First-principles data

- gas-phase dissociative electron attachment e⁻ + HfH(NMe2) → Hf(NMe2) + H⁻: r2SCAN-D4//ωB97X-D3(BJ) (remark: not checked against measurements; the spin-orbit correction may lower a closed shell slightly too much) thermochemical threshold energy at 0 K 2.29 eV
- amorphous SiO2 with 4.1 OH per nm², bis(ethylcyclopentadienyl)ruthenium adsorbed on a full inhibitor layer of trimethoxy(propyl)silane (bound by Si(nPr)(OMe)3 + H* → SiC5H13O2* + CH4O; 2.8 per nm²), less one molecule per cell,, 1.45 nm² cell: transition-state theory on r2SCAN+rVV10 (remark: not checked against measurements; one patch of a glass that a learned potential made; the slab has a lower form; with estimated vibrations) Arrhenius activation energy of molecular desorption (250 °C) 0.73 eV, log10 of the prefactor of molecular desorption in s⁻¹ (250 °C) 18.2, log10 of the rate constant of molecular desorption in s⁻¹ (150 °C) 9.5, log10 of the rate constant of molecular desorption in s⁻¹ (250 °C) 11.2, log10 of the rate constant of molecular desorption in s⁻¹ (350 °C) 12.3